| formula | system | method | remark | result |
|---|---|---|---|---|
| monolayer WSe₂ with an adsorbed Sn_2 cluster | putative global minimum, unreacted with the surface | rev-vdW-DF2 | the same calculation in r2SCAN+rVV10 missed its lab check | E_b/n relative to isolated adatoms (positive = attractive) 0.90 eV; detachment energy of one atom to an isolated adatom 1.80 eV |
| Cu_3 on β-Si₃N₄(101̄0) (4.5 NH₂ nm⁻² and 4.5 NH nm⁻²) | putative global minimum, unreacted with the surface | rev-vdW-DF2 | the same calculation in r2SCAN+rVV10 missed its lab check; may include a change of the surface itself | E_b/n relative to isolated adatoms (positive = attractive) 1.00 eV; per-atom energy with the bulk metal as zero 1.57 eV; cohesive energy per atom of the adsorbed cluster, including its bonding to the surface, vs. free atoms (positive = bound) 2.03 eV |
| cluster of 3 Mo atoms on the bare NiAl(110) surface | putative global minimum, unreacted with the surface | r²SCAN+rVV10 | this method missed its lab check; rests on an intact structure that is metastable against reacting with the surface | E_b/n relative to isolated adatoms (positive = attractive) 1.18 eV; detachment energy of one atom to an isolated adatom 1.76 eV; per-atom energy with the bulk metal as zero 1.98 eV; cohesive energy per atom of the adsorbed cluster, including its bonding to the surface, vs. free atoms (positive = bound) 4.01 eV |
| a 6-atom Au cluster on Ru(0001), with a full layer of H in fcc hollows | lowest form found, unreacted with the surface | DFT (PBEsol) | the same calculation in r2SCAN+rVV10 missed its lab check; a larger cell may hold a lower, longer shape; rests on an intact structure that is metastable against reacting with the surface | E_b/n relative to isolated adatoms (positive = attractive) 0.66 eV; detachment energy of one atom to an isolated adatom 0.79 eV; per-atom energy with the bulk metal as zero 0.80 eV; cohesive energy per atom of the adsorbed cluster, including its bonding to the surface, vs. free atoms (positive = bound) 2.93 eV; fragmentation energy into adsorbed clusters of 4 and 2 atoms 1.23 eV; fragmentation energy into adsorbed clusters of 3 and 3 atoms 0.66 eV |
| Al_2 on bare β-Mo₂N-type tetragonal W₂N(001) | putative global minimum, unreacted with the surface | RPBE | the same calculation in r2SCAN+rVV10 missed its lab check; the surface is metastable, as it has a lower form | E_b/n relative to isolated adatoms (positive = attractive) -0.09 eV; detachment energy of one atom to an isolated adatom -0.19 eV; per-atom energy with the bulk metal as zero -0.38 eV; cohesive energy per atom of the adsorbed cluster, including its bonding to the surface, vs. free atoms (positive = bound) 3.54 eV |
| a 3-atom W cluster on chlorinated monoclinic HfO2(-111), with 2.3 terminal Cl and 6.9 bridging Cl per nm² | lowest form found, including any reaction with the surface | DFT (PBEsol) | the same calculation in r2SCAN+rVV10 missed its lab check; may include a change of the surface itself; it reacts with the surface, and a lower structure may well be missing | E_b/n relative to isolated adatoms (positive = attractive) 1.27 eV |
| a 3-atom Pt cluster on bare Ge(100), with buckled dimers (p(2×2)) | lowest form found, including any reaction with the surface | rev-vdW-DF2 | the same calculation in r2SCAN+rVV10 missed its lab check; an atom lies within the surface; it reacts with the surface, and a lower structure may well be missing | E_b/n relative to isolated adatoms (positive = attractive) 0.75 eV; per-atom energy with the bulk metal as zero 0.03 eV |
| cluster of 2 Ti atoms on pristine, unpassivated wurtzite ZnO(101̄0) | energetically lowest form found, including reactive binding to the surface | DFT (PBEsol) | the same calculation in r2SCAN+rVV10 missed its lab check; may include a change of the surface itself; it reacts with the surface, and a lower structure may well be missing | E_b/n relative to isolated adatoms (positive = attractive) 0.43 eV; per-atom energy with the bulk metal as zero -2.19 eV; cohesive energy per atom of the adsorbed cluster, including its bonding to the surface, vs. free atoms (positive = bound) 8.01 eV |
| a 6-atom Rh cluster on monolayer MoSe2 | lowest form found, unreacted with the surface | r²SCAN+rVV10 | this method missed its lab check | E_b/n relative to isolated adatoms (positive = attractive) 0.97 eV; detachment energy of one atom to an isolated adatom 1.71 eV; per-atom energy with the bulk metal as zero 2.13 eV; cohesive energy per atom of the adsorbed cluster, including its bonding to the surface, vs. free atoms (positive = bound) 3.66 eV |
| Bi_4 on monolayer h-BN | putative global minimum, unreacted with the surface | rev-vdW-DF2 | the same calculation in r2SCAN+rVV10 missed its lab check | E_b/n relative to isolated adatoms (positive = attractive) 2.18 eV; detachment energy of one atom to an isolated adatom 3.58 eV; cohesive energy per atom of the adsorbed cluster, including its bonding to the surface, vs. free atoms (positive = bound) 2.36 eV; fragmentation energy into adsorbed clusters of 2 and 2 atoms 2.89 eV |
| a 3-atom Cu cluster on bare AlN(10-10) | lowest form found, unreacted with the surface | r²SCAN+rVV10 | this method missed its lab check | E_b/n relative to isolated adatoms (positive = attractive) 0.58 eV; detachment energy of one atom to an isolated adatom 0.94 eV; per-atom energy with the bulk metal as zero 1.06 eV; cohesive energy per atom of the adsorbed cluster, including its bonding to the surface, vs. free atoms (positive = bound) 3.08 eV |
| a 4-atom Rh cluster on TiN(111), with a full layer of O in the places of the next N, and H on one O in three | lowest form found, unreacted with the surface | DFT (PBEsol) | the same calculation in r2SCAN+rVV10 missed its lab check; rests on an intact structure that is metastable against reacting with the surface; an idealized termination | E_b/n relative to isolated adatoms (positive = attractive) 1.22 eV; detachment energy of one atom to an isolated adatom 2.41 eV; per-atom energy with the bulk metal as zero 2.95 eV; cohesive energy per atom of the adsorbed cluster, including its bonding to the surface, vs. free atoms (positive = bound) 3.72 eV; fragmentation energy into adsorbed clusters of 2 and 2 atoms 3.31 eV |
| cluster of 3 Ti atoms on the bare GaN(101̄0) surface | putative global minimum, unreacted with the surface | rev-vdW-DF2 | the same calculation in r2SCAN+rVV10 missed its lab check; rests on an intact structure that is metastable against reacting with the surface | E_b/n relative to isolated adatoms (positive = attractive) 0.06 eV; per-atom energy with the bulk metal as zero 0.46 eV; cohesive energy per atom of the adsorbed cluster, including its bonding to the surface, vs. free atoms (positive = bound) 4.92 eV |
| W2/Rh(111) | putative global minimum, unreacted with the surface | RPBE | the same calculation in r2SCAN+rVV10 missed its lab check | E_b/n relative to isolated adatoms (positive = attractive) -0.13 eV; detachment energy of one atom to an isolated adatom -0.27 eV; per-atom energy with the bulk metal as zero 1.88 eV; cohesive energy per atom of the adsorbed cluster, including its bonding to the surface, vs. free atoms (positive = bound) 5.78 eV |
| Pt_6 on fully CH₃-terminated Si(111) (one CH₃ on each top Si atom) | putative global minimum, unreacted with the surface | r²SCAN+rVV10 | this method missed its lab check; a larger cell may hold a lower, longer shape; includes a reaction with the surface; rests on an intact structure that is metastable against reacting with the surface | E_b/n relative to isolated adatoms (positive = attractive) -0.55 eV; detachment energy of one atom to an isolated adatom 0.23 eV |
| 5-atom Sn nanocluster on adsorbate-free beta-Mo₂N(001) | putative global minimum, unreacted with the surface | r²SCAN+rVV10 | this method missed its lab check; the slab's magnetism may be an artefact | E_b/n relative to isolated adatoms (positive = attractive) -0.13 eV; detachment energy of one atom to an isolated adatom -0.08 eV; cohesive energy per atom of the adsorbed cluster, including its bonding to the surface, vs. free atoms (positive = bound) 4.37 eV; fragmentation energy into adsorbed clusters of 3 and 2 atoms 0.49 eV |